First-principles data

| Compound | Space group | Case | Functional | Remark | Result |
|---|---|---|---|---|---|
| Sn3Ge2 | C2 | - | hybrid DFT (HSE06) | - | electronic DOS in a window of about ±0.4 eV centered on the Fermi energy 0.051 states/eV per atom |
| inverse perovskite Ba3OSi | - | (0 0 1) facet, thickness t = 11.1 Å | SG4 | - | electron affinity (EA) 1.39 eV |
| N2VY | P6_3/mmc, No. 194 | (11-20) facet, thickness t = 6.1 Å | optPBE-vdW | doubtful: it includes the strain energy of another functional's geometry | E_surf 1.95 J/m2 |
| RuIr2Co | I4/mmm | (100) surface, 7.5 Å film | vdW-DF2 | - | calculated band-gap energy 0.00 eV |
| Sc3InAl4N8 | Cm | neutral Al vacancy (site 2 of 4), 32-atom cell | DFT-PBEsol | doubtful | total spin magnetic moment of the cell 0.229 μ_B; maximum atom-resolved spin moment 0.067 μ_B |
| CaO2Zn | P3_121, No. 152 | (10-10) facet, thickness t = 6.3 Å | r2SCAN+D3(BJ) | - | VBM depth below vacuum 4.88 eV |
| Cu2SiSe3 | Cc | (010) surface, 5.8 Å film | DFT (r2SCAN) | - | average nearest-neighbour interatomic distance 2.307 angstrom; separation of the film's two opposite outermost atomic planes 4.602 angstrom; smallest interatomic separation 2.243 angstrom |
| AuInPd | R-3m, No. 166 | (11-20) facet, thickness t = 6.6 Å | DFT (r2SCAN) | - | vacuum work function 4.51 eV |
| PdRhSc2 | P4/mmm, No. 123 | - | vdW-DF-cx | - | calculated band-gap energy 0.00 eV |
| C2Y3 | R-3m, No. 166 | (11-20) facet, thickness t = 3.6 Å | DFT-PBEsol | - | vacuum work function 2.09 eV |
| Al3Ga2InP6 | R3, No. 146 | - | hybrid DFT (HSE06) | - | calculated band-gap energy 2.29 eV |
| SiSn | P4322 | (001) surface, 11.9 Å film, hydrogen-capped | hybrid DFT (HSE06) | - | VBM depth below vacuum 5.12 eV |